formula & symmetry & theory & B$_0$ [GPa] \\
\hline
NbV$_2$C & Cmcm, #63 & r²SCAN & 256 \\